According to rSCAN, trigonal PtCs2C2 (P-3m1) has an electron effective mass of 0.33 m_e.

According to PBEsol+D3, Mg2SSe (R3m) has an electron effective mass of 0.22 m_e.

According to DFT (PBEsol), anti-Ruddlesden–Popper Ca4As2O has an electron effective mass of 0.26 m_e.

According to DFT (LDA), WMoSe2S2 (P-6m2) (2 + 2 superlattice) has an electron effective mass of 0.62 m_e.